With r2SCAN, we obtain for BeO (P6_3/mmc, No. 194) an E_form of -2.85 eV atom⁻¹. In experiments on BeO (P63mc), the formation enthalpy is -611 kJ/mol (298 K).
Calculations on RbBi2VO6 (Cc, No. 9) with r2SCAN+rVV10 yield an E_form of -1.96 eV atom⁻¹.
Calculations on NiIn2Sb3 (P2, No. 3) with r2SCAN+rVV10 yield an E_form of -0.18 eV atom⁻¹.
Calculations on Mn3FeGe3 (P2, No. 3) with r2SCAN yield an E_form of -0.10 eV atom⁻¹.
Calculations on Bi2WTe5 (P2_1/m, No. 11) with r2SCAN+rVV10 yield an E_form of -0.08 eV atom⁻¹.
Calculations on CmPS3 (P2_1/c, No. 14) with r2SCAN+rVV10 yield an E_form of -1.12 eV atom⁻¹.
Calculations on Fe4S3 (I4/mmm, No. 139) with r2SCAN+rVV10 yield an E_form of -0.25 eV atom⁻¹.
Calculations on La2NiInO6 (Pc) with r2SCAN+U yield an E_form of -2.65 eV atom⁻¹.
With r2SCAN, we obtain for Ag2GaBO4 (P-1, No. 2) an E_form of -1.49 eV atom⁻¹.
With r2SCAN+rVV10, we obtain for AgAuRu2Se5 (P2_1/c, No. 14) an E_form of -0.35 eV atom⁻¹.
Calculations on Mn2FeOs (P4/mmm, No. 123) with r2SCAN yield an E_form of 0.01 eV atom⁻¹.
Calculations on CaLa3Mg5 (P4/nmm, No. 129) with r2SCAN yield an E_form of -0.12 eV atom⁻¹.
Calculations on K2Mo2O7 (C2/c) with HSE06 yield an E_form of -2.06 eV atom⁻¹.
Calculations on Zr3CoZn (Cmmm, No. 65) with r2SCAN yield an E_form of -0.21 eV atom⁻¹.
Calculations on HfMnNiZn2Ge4 (Cm, No. 8) with r2SCAN yield an E_form of -0.24 eV atom⁻¹.
Calculations on BaBe4O5 (C2, No. 5) with r2SCAN yield an E_form of -2.92 eV atom⁻¹.
With r2SCAN, we obtain for Sr2AlS3 (C2, No. 5) an E_form of -1.91 eV atom⁻¹.
Calculations on La3Co4Ni11 (Cmmm) with r2SCAN yield an E_form of -0.16 eV atom⁻¹.
Calculations on ZrVSbO7 (P2_1, No. 4) with r2SCAN+rVV10 yield an E_form of -2.54 eV atom⁻¹.
With r2SCAN, we obtain for AgIr2O5 (P2/m, No. 10) an E_form of -0.76 eV atom⁻¹.
With r2SCAN, we obtain for MgCr6Sn (I4/mmm, No. 139) an E_form of 0.04 eV atom⁻¹.
Calculations on AgTiNbO5 (P2_1/c, No. 14) with r2SCAN yield an E_form of -2.54 eV atom⁻¹.
Calculations on Ni2MoO6 (P6_322, No. 182) with r2SCAN+U yield an E_form of -1.13 eV atom⁻¹.
With r2SCAN+rVV10, we obtain for Ni2HfZrS6 (C2/m) an E_form of -1.14 eV atom⁻¹.